Computed values

| Crystal | Case | Theory | Remark | Ir 4f7/2 XPS peak position on a Fermi-referenced binding-energy scale calibrated with one measured line [eV] | ΔBE(Ir 4f7/2) vs. the substrate peak [eV] | Ir 4f7/2 XPS shift due to initial-state effects, measured from the substrate's own peak [eV] | Core-hole screening contribution to the Ir 4f7/2 BE shift relative to the substrate signal [eV] |
|---|---|---|---|---|---|---|---|
| bare Ir(111) | surface Ir atom (bonded to 9 Ir, and to O of the adsorbate; 0.1 Å above the adsorbate-free surface's top heavy atom) beside reacted MoOCl4 (split into Cl3MoO (on Ir) and Cl (on Ir)), coverage 0.98 per nm² | r²SCAN ΔSCF on r²SCAN+rVV10 geometries | its lab check passed, but had no case like this; other products may be lower | 60.75 | -0.06 | -0.10 | 0.04 |